DFT results

Calculations on Cu₂Zn₂Ge₃I₁₂ in C2/m with r2SCAN+rVV10 yield a mass density of 5.15 g/cm3, a decomposition energy (negative if stable) of 17 meV per atom and an atomisation energy per atom of 2.55 eV/atom.
With hybrid DFT (HSE06), we obtain for RbBaZrNbO₆ in R-3m a calculated energy band gap of 3.8 eV.
Calculations on the (110) surface of RuCu2Al2 in I4/mmm (slab: large) with DFT (r2SCAN) yield a r²SCAN ΔE_ads(F) of -0.92 eV.
With r2SCAN+rVV10, we obtain for MgF2 in Pnma a mass density of 3.08 g/cm3, a decomposition energy (negative if stable) of 97 meV per atom and an atomisation energy per atom of 4.97 eV/atom. In the lab, MgF2 (P42/mnm) shows a cohesive energy of 4.91 eV per atom (heats of formation). In the lab, MgF2 (sellaite, rutile type, P42/mnm) shows a density of 3.177 g/cm³ (291 K, X-ray diffraction).